{"formula": "willemite-II Si3N4", "sg": "I-43d", "case": "neutral N interstitial, 28-atom cell", "xc": "PBEsol", "net spin moment of the cell [μB]": 1, "largest spin moment on one atom [μB]": 0.302}
{"formula": "Al6LuTh(11-20) surface", "sg": "P-6m2, #187", "case": "film 6.3 angstroms in thickness", "xc": "PBEsol", "calculated band gap [eV]": 0.00}